Calculated properties

transition-state theory on rev-vdW-DF2//r2SCAN+rVV10 (no better than guessing on published processes) run on bare W(110) versus amorphous Si3N4 with 4.3 NH2 and 4.3 NH per nm², initial uptake of tetrakis(tert-butoxo)hafnium after the inhibitor (dimethylamino)trimethylsilane (100 Pa; a full layer wherever it stays), precursor at 10 Pa (remark: this method missed its lab check on sticking probabilities; first steps on ideal surfaces, not a film's selectivity; one patch of a glass that a learned potential made; the slab has a lower form; this approach missed its lab check on selectivity; uptake on W(110) may be too high) finished: decadic logarithm of the uptake rate ratio r(W(110))/r(Si3N4) at 150 °C = -20.9, decadic logarithm of the uptake rate ratio r(W(110))/r(Si3N4) at 250 °C = -16.9, decadic logarithm of the uptake rate ratio r(W(110))/r(Si3N4) at 350 °C = -14.3